Computed values

S at the (10-12)[1-210] symmetric tilt grain boundary of hcp Ru, minimum-energy interstitial configuration, one solute per 0.69 nm² / r2SCAN (remark: this method missed its lab check) / impurity segregation energy with respect to the substitutional position in bulk Ru (negative = attractive) -0.82 eV